Compound & Symmetry & Theory & Result \\
\hline
VNiPd intermetallic & Pmmm & r2SCAN meta-GGA & electrons per atom (filled shells, V 3d) 3.9; band centre from the Fermi level (filled shells, V 3d) -1.97 eV; electrons per atom (filled shells, Ni 3d) 8.8; band centre from the Fermi level (filled shells, Ni 3d) -1.90 eV; electrons per atom (filled shells, Pd 4d) 9.2; band centre from the Fermi level (filled shells, Pd 4d) -3.85 eV \\
Ba1 Bi1 C2 O6 & C2/c & r2SCAN meta-GGA & electrons per atom (filled shells, C 2p) 1.3; band centre from the Fermi level (filled shells, C 2p) -7.91 eV; electrons per atom (filled shells, O 2p) 4.7; band centre from the Fermi level (filled shells, O 2p) -5.14 eV \\
europium bismuth oxide Eu3BiO7 & P-1 & r2SCAN meta-GGA & electrons per atom (filled shells, Bi 6p) 1.1; band centre from the valence band top (filled shells, Bi 6p) -4.82 eV; electrons per atom (filled shells, O 2p) 4.8; band centre from the valence band top (filled shells, O 2p) -2.65 eV \\
Cs2SrThSe4 & P2/m & r2SCAN+rVV10 & electrons per atom (filled shells, Cs 5p) 6.0; band centre from the valence band top (filled shells, Cs 5p) -8.04 eV; electrons per atom (filled shells, Th 6d) 2.3; electrons per atom (filled shells, Th 5f) 0.6; band centre from the valence band top (filled shells, Th 5f) -0.81 eV; electrons per atom (filled shells, Se 4p) 5.0 \\
As1 Ca2 O1 Sb1 Sr2 & I4mm & r2SCAN+rVV10 & electrons per atom (filled shells, As 4p) 5.0; band centre from the valence band top (filled shells, As 4p) -1.23 eV; electrons per atom (filled shells, O 2p) 5.4; band centre from the valence band top (filled shells, O 2p) -3.45 eV \\
Fe3 H6 Na1 O14 S2 & C2 & r2SCAN+U & electrons per atom (filled shells, Fe 3d) 5.6; band centre from the valence band top (filled shells, Fe 3d) -5.85 eV; electrons per atom (filled shells, H 1s) 0.3; band centre from the valence band top (filled shells, H 1s) -6.06 eV; electrons per atom (filled shells, S 3p) 1.2; band centre from the valence band top (filled shells, S 3p) -6.75 eV \\
Ge1 La3 Sb1 & Cmcm & r2SCAN+rVV10 & electrons per atom (filled shells, La 5d) 2.1; band centre from the Fermi level (filled shells, La 5d) -1.79 eV; electrons per atom (filled shells, La 4f) 0.1; band centre from the Fermi level (filled shells, La 4f) -1.44 eV; electrons per atom (filled shells, Ge 4s) 1.3; band centre from the Fermi level (filled shells, Ge 4s) -7.83 eV \\
La2 N4 P1 & Pnma & r2SCAN meta-GGA & electrons per atom (filled shells, La 5d) 1.3; band centre from the Fermi level (filled shells, La 5d) -2.58 eV; electrons per atom (filled shells, La 4f) 0.2; band centre from the Fermi level (filled shells, La 4f) -1.57 eV; electrons per atom (filled shells, P 3p) 1.1; band centre from the Fermi level (filled shells, P 3p) -4.46 eV \\
C4 Mg2 Na6 O16 S1 & Fd-3 & r2SCAN meta-GGA & electrons per atom (filled shells, C 2p) 1.4; band centre from the valence band top (filled shells, C 2p) -5.84 eV; electrons per atom (filled shells, S 3p) 1.2; band centre from the valence band top (filled shells, S 3p) -6.27 eV; electrons per atom (filled shells, O 2p) 4.9; band centre from the valence band top (filled shells, O 2p) -3.00 eV \\
lanthanum gallium germanide LaGaGe & P3m1 & r2SCAN meta-GGA & electrons per atom (filled shells, Ga 4p) 2.0; band centre from the Fermi level (filled shells, Ga 4p) -3.40 eV; electrons per atom (filled shells, Ge 4s) 1.2; band centre from the Fermi level (filled shells, Ge 4s) -9.16 eV; electrons per atom (filled shells, Ge 4p) 2.8; band centre from the Fermi level (filled shells, Ge 4p) -3.21 eV \\
sodium bismuth molybdenum fluoride Na2BiMoF8 & P2/m & r2SCAN+U & electrons per atom (filled shells, Bi 6s) 1.9; band centre from the valence band top (filled shells, Bi 6s) -9.04 eV; electrons per atom (filled shells, Bi 6p) 0.9; band centre from the valence band top (filled shells, Bi 6p) -5.75 eV; electrons per atom (filled shells, Mo 4d) 3.8; band centre from the valence band top (filled shells, Mo 4d) -2.39 eV \\
C7H8N2S & P21/c & r2SCAN+rVV10 & electrons per atom (filled shells, S 3p) 4.5; band centre from the valence band top (filled shells, S 3p) -1.10 eV \\
Y3Zn9Ge2 & Immm & r2SCAN meta-GGA & electrons per atom (filled shells, Ge 4p) 3.8; band centre from the Fermi level (filled shells, Ge 4p) -3.31 eV \\
Bi2MgTiO6 & P4mm & r2SCAN meta-GGA & electrons per atom (filled shells, O 2p) 5.0; band centre from the valence band top (filled shells, O 2p) -3.08 eV \\
YFe6Si6 & P6/mmm & r2SCAN meta-GGA & electrons per atom (filled shells, Y 4d) 2.7; band centre from the Fermi level (filled shells, Y 4d) -3.64 eV; electrons per atom (filled shells, Fe 3d) 6.9; band centre from the Fermi level (filled shells, Fe 3d) -2.92 eV; electrons per atom (filled shells, Si 3p) 2.9; band centre from the Fermi level (filled shells, Si 3p) -4.30 eV \\
AuSn2Te & R-3m & r2SCAN+rVV10 & electrons per atom (filled shells, Au 5d) 9.6; band centre from the Fermi level (filled shells, Au 5d) -5.09 eV; electrons per atom (filled shells, Sn 5s) 1.7; band centre from the Fermi level (filled shells, Sn 5s) -6.84 eV; electrons per atom (filled shells, Sn 5p) 2.4; band centre from the Fermi level (filled shells, Sn 5p) -3.59 eV \\
Ba2CuTeO6 & I4/mmm & r2SCAN meta-GGA & electrons per atom (filled shells, Te 5p) 1.2; band centre from the valence band top (filled shells, Te 5p) -5.61 eV; electrons per atom (filled shells, O 2p) 5.2; band centre from the valence band top (filled shells, O 2p) -2.32 eV \\
Ba2MnPd4As3 & P-4m2 & r2SCAN meta-GGA & electrons per atom (filled shells, Ba 5p) 6.0; band centre from the Fermi level (filled shells, Ba 5p) -13.34 eV; electrons per atom (filled shells, Mn 3d) 5.4; band centre from the Fermi level (filled shells, Mn 3d) -3.70 eV; electrons per atom (filled shells, Pd 4d) 9.4; band centre from the Fermi level (filled shells, Pd 4d) -3.25 eV \\
ordered Hf0.5Ti2.5C2 & C2/m & r2SCAN meta-GGA & electrons per atom (filled shells, Hf 5d) 3.0; electrons per atom (filled shells, Ti 3d) 2.7; band centre from the Fermi level (filled shells, Ti 3d) -2.32 eV; electrons per atom (filled shells, C 2p) 3.4; band centre from the Fermi level (filled shells, C 2p) -3.41 eV \\
Ca6Sb3As & P21/c & r2SCAN+rVV10 & electrons per atom (filled shells, As 4p) 5.0; band centre from the valence band top (filled shells, As 4p) -1.50 eV \\
WRhIr4 intermetallic & Cmmm & r2SCAN meta-GGA & electrons per atom (filled shells, W 5d) 4.8; band centre from the Fermi level (filled shells, W 5d) -3.98 eV; electrons per atom (filled shells, Rh 4d) 8.1; band centre from the Fermi level (filled shells, Rh 4d) -3.70 eV; electrons per atom (filled shells, Ir 5d) 7.9; band centre from the Fermi level (filled shells, Ir 5d) -3.73 eV \\
SrAgScS3 & P21/m & r2SCAN meta-GGA & electrons per atom (filled shells, Ag 4d) 9.7; band centre from the valence band top (filled shells, Ag 4d) -4.21 eV; electrons per atom (filled shells, Sc 3d) 1.6; electrons per atom (filled shells, S 3p) 5.0; band centre from the valence band top (filled shells, S 3p) -2.72 eV \\
zirconium zinc tin carbide Zr4ZnSnC2 & P-6m2 & r2SCAN meta-GGA & electrons per atom (filled shells, Zr 4d) 3.0; band centre from the Fermi level (filled shells, Zr 4d) -2.37 eV; electrons per atom (filled shells, Zn 3d) 9.9; band centre from the Fermi level (filled shells, Zn 3d) -6.70 eV; electrons per atom (filled shells, Sn 5s) 1.4; band centre from the Fermi level (filled shells, Sn 5s) -7.50 eV \\
ordered Mg0.5Zn0.5O & R-3m & r2SCAN meta-GGA & electrons per atom (filled shells, Zn 3d) 9.8; band centre from the valence band top (filled shells, Zn 3d) -6.18 eV; electrons per atom (filled shells, O 2p) 5.4; band centre from the valence band top (filled shells, O 2p) -1.99 eV \\